Calculated properties

formula	symmetry	theory	result
Mg2HfFe9	#166	r2SCAN	N(E_F) including spin-orbit coupling 0.63 per eV per atom; binding energy per atom relative to free atoms (SOC included) 4.16 eV per atom
ZrPt2	Pnma	r2SCAN	average Bader volume of Zr 12.0 Å3; average Bader volume of Pt 19.7 Å3
Cu5Al3	#65	r2SCAN	resistivity–mean free path product along the worst axis 13.6 ×10⁻¹⁶ Ω m²
Ag7Zn5In	#44	r2SCAN	plasma energy 5.80 eV; r.m.s. Fermi speed 9.25 ×10⁵ m/s; ρ_0 × λ 14.0 ×10⁻¹⁶ Ω m²; minimum plasma frequency 5.62 eV; ħω_p (max) 6.10 eV; figure of merit ρλ along the optimal transport axis 12.9 ×10⁻¹⁶ Ω m²
Zr6AuBi	#139	r2SCAN	calculated SOC-corrected band gap 0.00 eV
Zn3CrN4	#31	r²SCAN shifted to the HSE06 gap	calculated energy difference ΔE (absorption onset minus band gap) 0.49 eV; absorption threshold for vertical transitions at α = 10 μm⁻¹ 2.68 eV; coefficient of direct absorption for 589 nm light 0.00 per μm; limiting efficiency of a 0.5-micrometre-thick solar cell based on the direct absorption spectrum 8.4 %
Ti2MnNiIr2Ga2	#115	r2SCAN	main component V_zz of the EFG tensor at Ga -2.54 ×10²¹ V/m²; η_Q(Ga) 0.94; magnitude of C_Q(Ga) 10.5 MHz; Ga NQR frequency ν_NQR (highest line) 5.97 MHz
La12MgGe5	#71	r2SCAN	plasma energy 1.49 eV; r.m.s. Fermi speed 1.77 ×10⁵ m/s; ρ_0 × λ 42.8 ×10⁻¹⁶ Ω m²; minimum plasma frequency 1.27 eV; ħω_p (max) 1.68 eV; figure of merit ρλ along the optimal transport axis 35.5 ×10⁻¹⁶ Ω m²
CuClF4	P2/c	r²SCAN+rVV10 shifted to the HSE06 gap	absorption threshold for vertical transitions at α = 10 μm⁻¹ 1.46 eV; limiting efficiency of a 0.5-micrometre-thick solar cell based on the direct absorption spectrum 32.2 %
TiIrPtZn	#216	r2SCAN	average Bader volume of Ti 8.7 Å3; average Bader volume of Ir 19.8 Å3; average Bader volume of Pt 19.3 Å3; average Bader volume of Zn 10.3 Å3
Li2PbThSe4	#10	r²SCAN+rVV10	effective mass of electrons in the [101] direction 0.60 mₑ; effective mass of electrons along the crystallographic b axis 0.65 mₑ; effective mass of electrons at an angle of 3° to [10−1] 7.1 mₑ
Li4Co3Sn3Sb2O16	#8	r²SCAN+U	Bader partial charge averaged over Li sites 0.90 e; Bader partial charge averaged over Co sites 1.38 e; Bader partial charge averaged over Sn sites 2.53 e; Bader partial charge averaged over Sb sites 3.00 e; Bader partial charge averaged over O sites -1.33 e
Mg5Au2Ga	#55	r2SCAN	E_form -0.39 eV per atom
Ca4MgGa3	#123	r2SCAN	color coordinate L* 80; CIELAB a* 1; CIE b* -5; CIELAB chroma C* 5
Li2PdF4	#14	r²SCAN shifted to the HSE06 gap	n (λ = 589 nm, E at 25° to a) 1.57; refractive index (589 nm, 29° from c) 1.68; refractive index along the b axis at 589 nm 1.70
Zr2NiGa8	#123	r2SCAN	width of the hyperbolic frequency range 0.00 eV; average imaginary part of the interband relative permittivity (800–2500 nm) 51
Hf2Zn2Al	#65	r2SCAN	hafnium 5d occupation number per atom 3.5; centroid of the occupied Hf 5d PDOS (E_F = 0) -1.94 eV; zinc 3d occupation number per atom 9.9; centroid of the occupied Zn 3d PDOS (E_F = 0) -7.40 eV; aluminum 3p occupation number per atom 2.6; centroid of the occupied Al 3p PDOS (E_F = 0) -2.86 eV
La7GeN5	#63	r2SCAN	average volume per atom 21.1 A^3/atom
InAlIrO6	P-31c	r2SCAN	magnetization M 0.00 Bohr magnetons per atom
AcSAt	R-3m	r²SCAN+rVV10	average volume per atom 39.4 A^3/atom
La2RhIr3Si4	#115	r2SCAN	N(E_F) including spin-orbit coupling 0.48 per eV per atom; binding energy per atom relative to free atoms (SOC included) 6.18 eV per atom
KAuAt4O12	#5	r2SCAN	convex hull distance ΔE_hull 0.0 meV per atom; crystal density 7.79 g cm⁻³; ΔH_f (incl. SOC) -0.392 eV per atom
MgTa3Ru4	I4/mmm	r2SCAN	unscreened plasma energy of the conduction electrons 3.39 eV; lowest of the three principal unscreened plasma energies 2.34 eV; lowest-energy plasmon 15.73 eV; solar absorptance of an opaque sample 46 %; daylight transmittance of a 10 nm film 15 %; width of the hyperbolic frequency range 0.00 eV
Sc3Ag4Al4	#71	r2SCAN	Sc 3d partial density of states at the Fermi level per eV per Sc atom 1.09; Ag 4d partial density of states at the Fermi level per eV per Ag atom 0.070; Al 3p partial density of states at the Fermi level per eV per Al atom 0.31